First-principles data

Task: estimate the rev-vdW-DF2//r2SCAN+rVV10 result for tetrakis(dimethylamido)hafnium adsorbed on a full inhibitor layer of octylphosphonic acid (bound by OctPO3H2 + OH* → PC8H18O3* + H2O; 4.1 per nm²), less one molecule per cell, on amorphous SiO2 with 4.1 OH/nm² (slab cell with a surface area of 1.45 nm²) (remark: not checked against measurements; one patch of a glass that a learned potential made; the reference layer relaxed to a lower form; the slab has a lower form).
Answer: non-dissociative adsorption energy (negative if bound) -0.72 eV

Task: estimate the rev-vdW-DF2//r2SCAN+rVV10 result for diethylzinc adsorbed on a full inhibitor layer of (dimethylamino)trimethylsilane (bound by SiMe3(NMe2) + H* → SiC3H9* + C2H7N; 2.5 per nm²) on amorphous HfO2 with 6.7 OH/nm² (slab cell with a surface area of 1.19 nm²) (remark: not checked against measurements; one patch of a glass that a learned potential made).
Answer: non-dissociative adsorption energy (negative if bound) -0.46 eV

Task: estimate the HSE06-D3(BJ)//r2SCAN+rVV10 result for MoO2Br2 adsorbed on wurtzite-structure (B4) CoO(0001) with 5.7 bridging OH per nm², standing in for the native oxide of cobalt (slab cell with a surface area of 1.40 nm²) (remark: not checked against measurements; includes a rearrangement of the surface).
Answer: non-dissociative adsorption energy (negative if bound) -3.30 eV

Q: What does r2SCAN+rVV10 give for bis(cyclopentadienyl)nickel adsorbed on bare TiN(100) (1.16 nm² cell) (remark: not checked against measurements; the adsorbed molecule has a nearly broken bond)?
A: The non-dissociative adsorption energy (negative if bound) is -1.81 eV.

Task: estimate the r2SCAN+rVV10 result for Mo(C6H6)2 adsorbed on a full inhibitor layer of butanethiol (bound by BuSH → C4H9S* + ½ H2; 6.1 per nm²) on W(110) (clean surface) (slab cell with a surface area of 1.48 nm²) (remark: not checked against measurements; a structure isn't fully relaxed).
Answer: non-dissociative adsorption energy (negative if bound) -0.50 eV

Task: estimate the optB88-vdW//r2SCAN+rVV10 result for tris(acetylacetonato)ruthenium adsorbed on Ru(0001) (clean surface) (slab cell with a surface area of 1.57 nm²) (remark: not checked against measurements; crowded by its periodic images; the adsorbed molecule has a nearly broken bond).
Answer: non-dissociative adsorption energy (negative if bound) -3.92 eV

Task: estimate the HSE06-D3(BJ)//r2SCAN+rVV10 result for MoCl5 adsorbed on a full inhibitor layer of (dimethylamino)dimethyl(3,3,3-trifluoropropyl)silane (bound by SiMe2(C2H4CF3)(NMe2) + H* → SiC5H10F3* + C2H7N; 1.8 per nm²), less one molecule per cell, on amorphous Al2O3 with 7.2 OH per nm² (1.11 nm² cell) (remark: not checked against measurements; one patch of a glass that a learned potential made; the slab has a lower form).
Answer: non-dissociative adsorption energy (negative if bound) -2.26 eV